| Compound | Symmetry | Case | Theory | Result | expt. |
|---|---|---|---|---|---|
| CaC2N2Se2 | C2/c | +2.4% [010] uniaxial strain | HSE06+BSE | binding energy of the lowest direct exciton 1.028 eV; refractive index at 589 nm with excitons 2.190 | - |
| CaO | - | -1% (110) biaxial strain | HSE06+BSE | binding energy of the lowest direct exciton 0.469 eV; energy of the lowest bright exciton 5.103 eV; refractive index at 589 nm with excitons 2.024 | unstrained CaO (Fm-3m): refractive index 1.82 |
| ZrSnO4 | I-4m2 | - | HSE06+BSE | binding energy of the lowest direct exciton 0.621 eV; energy of the lowest bright exciton 4.605 eV; refractive index at 589 nm with excitons 2.090 | - |
| β-cristobalite SiO2 | I-42d | - | G0W0+BSE | binding energy of the lowest direct exciton 1.380 eV; refractive index at 589 nm with excitons 1.501 | SiO2 (amorphous, fused quartz): refractive index 1.46 (visible); SiO2 (α-quartz, P3121): exciton binding energy 0.6 eV (single crystal, approximate, absorption edge minus first exciton peak) |
| MgZr2O5 | Cmcm | - | HSE06+BSE | binding energy of the lowest direct exciton 0.869 eV; energy of the lowest bright exciton 5.474 eV; refractive index at 589 nm with excitons 2.015 | - |
| NaMgAsO4 | I-4 | at a pressure of 20 GPa | HSE06+BSE | binding energy of the lowest direct exciton 1.006 eV; energy of the lowest bright exciton 5.418 eV; refractive index at 589 nm with excitons 1.740 | - |
| CsKH2I4 | I422 | lattice fixed to that of CsRbH2I4 | HSE06+BSE | binding energy of the lowest direct exciton 0.716 eV; refractive index at 589 nm with excitons 2.123 | - |
| MgNb2O6 | C2/m | - | HSE06+BSE | binding energy of the lowest direct exciton 1.124 eV; energy of the lowest bright exciton 4.521 eV; refractive index at 589 nm with excitons 2.154 | - |
| M'-YTaO4 | P2/c | - | HSE06+BSE | binding energy of the lowest direct exciton 1.130 eV; energy of the lowest bright exciton 5.501 eV; refractive index at 589 nm with excitons 2.183 | - |
| SiH3Br | Cmc2_1 | at a pressure of 1 GPa | evGW+BSE | binding energy of the lowest direct exciton 1.296 eV; energy of the lowest bright exciton 7.183 eV; refractive index at 589 nm with excitons 1.719 | - |
| SrPbS2O8 | P-3m1 | - | HSE06+BSE | binding energy of the lowest direct exciton 1.211 eV; energy of the lowest bright exciton 4.440 eV; refractive index at 589 nm with excitons 1.822 | - |
| BeO | F-43m | +1% biaxial strain in the (110) plane | HSE06+BSE | binding energy of the lowest direct exciton 0.618 eV; energy of the lowest bright exciton 8.602 eV; refractive index at 589 nm with excitons 1.824 | unstrained BeO (hexagonal, P63mc): refractive index 1.719 (293 K); unstrained BeO (wurtzite, P63mc): exciton binding energy 175 meV, or 0.175 eV |
| CsK2InCl4 | P2/m | on the lattice of RbK2InCl4 | HSE06+BSE | binding energy of the lowest direct exciton 1.011 eV; energy of the lowest bright exciton 3.382 eV; refractive index at 589 nm with excitons 2.001 | - |
| ZrSn2O6 | P-31m | lattice fixed to that of ZrGe2O6 | G0W0+BSE | binding energy of the lowest direct exciton 0.701 eV; energy of the lowest bright exciton 6.692 eV; refractive index at 589 nm with excitons 2.062 | - |
| Li2ClBr | I-42d | - | HSE06+BSE | binding energy of the lowest direct exciton 0.870 eV; energy of the lowest bright exciton 5.641 eV; refractive index at 589 nm with excitons 1.778 | - |
| cubic CaF2 | - | -1% [110] uniaxial strain | HSE06+BSE | binding energy of the lowest direct exciton 1.311 eV; energy of the lowest bright exciton 8.393 eV; refractive index at 589 nm with excitons 1.574 | unstrained CaF2 (Fm-3m): exciton binding energy 1 eV (single crystal, from exciton peak to conduction band bottom, spectra accuracy about 0.6 eV, X-ray emission/quantum yield spectra), refractive index 1.4 (approximate) |
| Cs2SrCdCl6 | Fm-3m | - | HSE06+BSE | binding energy of the lowest direct exciton 0.909 eV; refractive index at 589 nm with excitons 1.816 | - |
| Ta2O5 | Cmmm | optimized from a Cmmm geometry | HSE06+BSE | binding energy of the lowest direct exciton 0.504 eV; refractive index at 589 nm with excitons 2.347 | Ta2O5 (phase not stated): refractive index 2.28 (at 400 nm) |
| MgNiO2 | Pmmm | -3% [001] uniaxial strain | HSE06+BSE | binding energy of the lowest direct exciton 3.474 eV | - |
| BaWO4 | I4_1/amd | - | HSE06+BSE | binding energy of the lowest direct exciton 2.235 eV; energy of the lowest bright exciton 4.105 eV; refractive index at 589 nm with excitons 1.798 | BaWO4 (tetragonal, I41/a): refractive index 1.84 (at 1064 nm) |
| CaTlSCl | R3m | - | HSE06+BSE | binding energy of the lowest direct exciton 0.610 eV; energy of the lowest bright exciton 3.316 eV; refractive index at 589 nm with excitons 2.484 | - |
| CsBi2F7 | Cmmm | at 5 GPa | HSE06+BSE | binding energy of the lowest direct exciton 1.053 eV; energy of the lowest bright exciton 3.951 eV; refractive index at 589 nm with excitons 1.917 | - |
| K2HfTeO6 | Fm-3m | +2.4% uniaxial strain along [001] | HSE06+BSE | binding energy of the lowest direct exciton 0.634 eV; refractive index at 589 nm with excitons 2.039 | - |
| SrMgS2O8 | R-3 | lattice fixed to that of BaMgS2O8 | G0W0+BSE | binding energy of the lowest direct exciton 1.236 eV; refractive index at 589 nm with excitons 1.627 | - |
| KBa2BiO5 | Immm | -3% (010) biaxial strain | HSE06+BSE | binding energy of the lowest direct exciton 0.896 eV | - |
| Cs2TeO4 | I-42m | - | HSE06+BSE | binding energy of the lowest direct exciton 3.054 eV; energy of the lowest bright exciton 2.977 eV | - |
| Cs2AlCl5 | P4/mmm | - | HSE06+BSE | binding energy of the lowest direct exciton 1.377 eV; refractive index at 589 nm with excitons 1.706 | - |
| YAgO2 | C2/m | - | HSE06+BSE | binding energy of the lowest direct exciton 0.599 eV; energy of the lowest bright exciton 3.858 eV; refractive index at 589 nm with excitons 2.366 | - |
| CH4 | I-43m | - | HSE06+BSE | binding energy of the lowest direct exciton 2.010 eV; energy of the lowest bright exciton 7.440 eV; refractive index at 589 nm with excitons 1.518 | - |
| CaSbAsO6 | P312 | - | HSE06+BSE | binding energy of the lowest direct exciton 0.737 eV; energy of the lowest bright exciton 4.667 eV; refractive index at 589 nm with excitons 1.945 | - |
| LiZnAsO4 | I-4 | lattice fixed to that of LiZnPO4 | HSE06+BSE | binding energy of the lowest direct exciton 0.848 eV; energy of the lowest bright exciton 4.833 eV; refractive index at 589 nm with excitons 1.770 | - |
| Rb4AuICl2 | P2/m | - | HSE06+BSE | binding energy of the lowest direct exciton 1.500 eV | - |